HfTa₂Nb₃N₆ (hafnium tantalum niobium nitride) (space group #6)
functional: PBEsol
cell length a: 2.978 Å
b lattice parameter: 5.509 Å
lattice parameter c: 7.883 Å
density ρ: 11.81 g/cm³
average nearest-neighbor distance: 2.185 Å
average nearest-neighbor distance around Hf (CN = 6): 2.238 Å

B2 CsBr, Se_Br center, 1 in every 16 substituted
functional: PBEsol
cell length a: 4.249 Å
average bond length at the dopant site (8 nearest neighbors): 3.689 Å
change in cell volume per atom: 0.148 %